Computed values

## subsurface interstitial O under the Pd(111) surface, 1.7 O atoms/nm², most stable site 2.15 to 4.3 Å deep
r2SCAN+rVV10 on rescaled rev-vdW-DF2 geometries results
remark: the same calculation in rev-vdW-DF2 missed its lab check on pure metals
absorption energy (O taken from gaseous H2O minus H2, negative if exothermic): 2.93 eV
energy relative to O on the surface: 2.06 eV

## interstitial O in the subsurface of Si-terminated CoSi2(111), O areal density 2.0 nm⁻², energetically preferred site between 2.58 and 5.16 Å deep
BEEF-vdW on rescaled rev-vdW-DF2 geometries results
remark: the same calculation in rev-vdW-DF2 missed its lab check on pure metals; the thin clean slab is slightly more stable with its upper planes slid
absorption energy (O taken from gaseous H2O minus H2, negative if exothermic): 1.28 eV
energy relative to O on the surface: 1.36 eV

## H absorbed interstitially just under the (100) surface of Cu, H coverage of 1.7 atoms/nm², most favorable site at most 2.15 Å beneath the surface
rev-vdW-DF2 results
remark: this method missed its lab check on pure metals
absorption energy (H taken from gaseous ½ H2, negative if exothermic): 0.61 eV
energy relative to H on the surface: 0.70 eV

## Al-terminated θ-CuAl2(001) with subsurface interstitial O, O coverage of 1.4 atoms/nm², most favorable site at most 2.15 Å beneath the surface
RPBE on rescaled rev-vdW-DF2 geometries results
remark: the same calculation in rev-vdW-DF2 missed its lab check on pure metals
absorption energy (O taken from gaseous H2O minus H2, negative if exothermic): -0.74 eV
energy relative to O on the surface: 0.94 eV

## subsurface interstitial C under the Si-terminated NbSi2(10-12) surface, 1.0 C atoms/nm², most stable site up to 2.15 Å deep
r2SCAN+rVV10 on rescaled rev-vdW-DF2 geometries results
remark: the same calculation in rev-vdW-DF2 missed its lab check on pure metals; a host atom moved far off its site
absorption energy (C taken from gaseous CH4 minus 2 H2, negative if exothermic): 2.57 eV
energy relative to C on the surface: 0.60 eV

## B absorbed interstitially just beneath the NiSi(111) surface with Ni/Si termination, axes b < a < c, 1.3 B atoms/nm², most stable site up to 2.15 Å deep
rev-vdW-DF2 results
remark: this method missed its lab check on pure metals
absorption energy (B taken from gaseous BH3 minus 3/2 H2, negative if exothermic): -0.10 eV
energy relative to B on the surface: 0.91 eV

## interstitial N in the subsurface of Si-terminated ZrSi2(021), axes c < a < b, 1.6 N atoms/nm², most stable site up to 2.58 Å deep
r2SCAN+rVV10 on rescaled rev-vdW-DF2 geometries results
remark: the same calculation in rev-vdW-DF2 missed its lab check on pure metals; a host atom moved far off its site
absorption energy (N taken from gaseous NH3 minus 3/2 H2, negative if exothermic): 1.02 eV
energy relative to N on the surface: 1.21 eV

## H absorbed interstitially just under the (111) surface of Rh, H coverage of 1.8 atoms/nm², most favorable site at most 2.15 Å beneath the surface
RPBE on rescaled rev-vdW-DF2 geometries results
remark: the same calculation in rev-vdW-DF2 missed its lab check on pure metals
absorption energy (H taken from gaseous ½ H2, negative if exothermic): 0.30 eV
energy relative to H on the surface: 0.68 eV

## subsurface interstitial H under the Al-terminated Al3Ta(110) surface, 1.4 H atoms/nm², most stable site 2.15 to 4.3 Å deep
r2SCAN+rVV10 on rescaled rev-vdW-DF2 geometries results
remark: the same calculation in rev-vdW-DF2 missed its lab check on pure metals
absorption energy (H taken from gaseous ½ H2, negative if exothermic): 0.48 eV
energy relative to H on the surface: 0.47 eV

## subsurface interstitial C under the W(110) surface, 1.8 C atoms/nm², most stable site up to 2.15 Å deep
r2SCAN+rVV10 on rescaled rev-vdW-DF2 geometries results
remark: the same calculation in rev-vdW-DF2 missed its lab check on pure metals
absorption energy (C taken from gaseous CH4 minus 2 H2, negative if exothermic): 2.32 eV
energy relative to C on the surface: 1.40 eV

## interstitial O in the subsurface of Al-terminated Al3Ti(110), O coverage of 1.4 atoms/nm², most favorable site at most 2.15 Å beneath the surface
RPBE on rescaled rev-vdW-DF2 geometries results
remark: the same calculation in rev-vdW-DF2 missed its lab check on pure metals
absorption energy (O taken from gaseous H2O minus H2, negative if exothermic): 0.01 eV
energy relative to O on the surface: 1.55 eV

## O absorbed interstitially just beneath the CoSi(100) surface with Co/Si termination, O areal density 1.3 nm⁻², energetically preferred site between 2.15 and 4.3 Å deep
RPBE on rescaled rev-vdW-DF2 geometries results
remark: the same calculation in rev-vdW-DF2 missed its lab check on pure metals; the clean slab may be magnetic
absorption energy (O taken from gaseous H2O minus H2, negative if exothermic): 3.43 eV

## B absorbed interstitially just under the Si-terminated (112) surface of MoSi2 (tetragonal), B areal density 1.2 nm⁻², energetically preferred site between 2.15 and 4.3 Å deep
RPBE on rescaled rev-vdW-DF2 geometries results
remark: the same calculation in rev-vdW-DF2 missed its lab check on pure metals
absorption energy (B taken from gaseous BH3 minus 3/2 H2, negative if exothermic): -0.07 eV
energy relative to B on the surface: -0.42 eV

## subsurface interstitial B under the Al-terminated RuAl(100) surface, 1.4 B atoms/nm², most stable site 2.15 to 4.3 Å deep
r2SCAN+rVV10 on rescaled rev-vdW-DF2 geometries results
remark: the same calculation in rev-vdW-DF2 missed its lab check on pure metals
absorption energy (B taken from gaseous BH3 minus 3/2 H2, negative if exothermic): -0.05 eV
energy relative to B on the surface: -0.80 eV

## O absorbed interstitially just under the (0001) surface of Ru, O coverage of 1.7 atoms/nm², most favorable site at most 2.15 Å beneath the surface
RPBE on rescaled rev-vdW-DF2 geometries results
remark: the same calculation in rev-vdW-DF2 missed its lab check on pure metals
absorption energy (O taken from gaseous H2O minus H2, negative if exothermic): 3.45 eV
energy relative to O on the surface: 3.69 eV

## H absorbed interstitially just under the (110) surface of Nb, H coverage of 1.6 atoms/nm², most favorable site at most 2.15 Å beneath the surface
r2SCAN+rVV10 on rescaled rev-vdW-DF2 geometries results
remark: the same calculation in rev-vdW-DF2 missed its lab check on pure metals
absorption energy (H taken from gaseous ½ H2, negative if exothermic): -0.35 eV
energy relative to H on the surface: 0.70 eV

## H absorbed interstitially just beneath the IrAl(110) surface with Al/Ir termination, H coverage of 2.0 atoms/nm², most favorable site at most 2.15 Å beneath the surface
BEEF-vdW on rescaled rev-vdW-DF2 geometries results
remark: the same calculation in rev-vdW-DF2 missed its lab check on pure metals
absorption energy (H taken from gaseous ½ H2, negative if exothermic): 1.01 eV
energy relative to H on the surface: 1.43 eV

## subsurface interstitial H under the Al(111) surface, 2.0 H atoms/nm², most stable site up to 2.15 Å deep
r2SCAN+rVV10 on rescaled rev-vdW-DF2 geometries results
remark: the same calculation in rev-vdW-DF2 missed its lab check on pure metals
absorption energy (H taken from gaseous ½ H2, negative if exothermic): 0.74 eV
energy relative to H on the surface: 0.52 eV

## subsurface interstitial H under the Al-terminated γ-TiAl(110) surface, indices of the four-atom cell, 1.5 H atoms/nm², most stable site 2.15 to 4.3 Å deep
RPBE on rescaled rev-vdW-DF2 geometries results
remark: the same calculation in rev-vdW-DF2 missed its lab check on pure metals
absorption energy (H taken from gaseous ½ H2, negative if exothermic): 0.40 eV
energy relative to H on the surface: 0.78 eV

## subsurface interstitial O under the Al/Ni-terminated NiAl(110) surface, 1.4 O atoms/nm², most stable site up to 2.15 Å deep
RPBE on rescaled rev-vdW-DF2 geometries results
remark: the same calculation in rev-vdW-DF2 missed its lab check on pure metals
absorption energy (O taken from gaseous H2O minus H2, negative if exothermic): 1.85 eV
energy relative to O on the surface: 2.30 eV

## N absorbed interstitially just under the (100) surface of Ir, N coverage of 1.7 atoms/nm², most favorable site at most 2.15 Å beneath the surface
RPBE on rescaled rev-vdW-DF2 geometries results
remark: the same calculation in rev-vdW-DF2 missed its lab check on pure metals; the real surface reconstructs, unlike this one
absorption energy (N taken from gaseous NH3 minus 3/2 H2, negative if exothermic): 3.29 eV
energy relative to N on the surface: 2.21 eV

## interstitial N in the subsurface of Si-terminated IrSi(011), axes b < a < c, 1.3 N atoms/nm², most stable site up to 2.15 Å deep
RPBE on rescaled rev-vdW-DF2 geometries results
remark: the same calculation in rev-vdW-DF2 missed its lab check on pure metals
absorption energy (N taken from gaseous NH3 minus 3/2 H2, negative if exothermic): 3.16 eV
energy relative to N on the surface: 1.29 eV

## interstitial N in the subsurface of Si-terminated NiSi2(111), N coverage of 2.0 atoms/nm², most favorable site at most 2.58 Å beneath the surface
RPBE on rescaled rev-vdW-DF2 geometries results
remark: the same calculation in rev-vdW-DF2 missed its lab check on pure metals; a whole plane shifted sideways, so it may depend on the slab's size
absorption energy (N taken from gaseous NH3 minus 3/2 H2, negative if exothermic): 2.29 eV
energy relative to N on the surface: 0.51 eV

## subsurface O interstitial at the Si-terminated C54 TiSi2(111) surface, axes a < b < c, 1.5 O atoms/nm², most stable site 2.15 to 4.3 Å deep
rev-vdW-DF2 results
remark: this method missed its lab check on pure metals; the clean surface is partly reconstructed
absorption energy (O taken from gaseous H2O minus H2, negative if exothermic): 0.65 eV
energy relative to O on the surface: 1.81 eV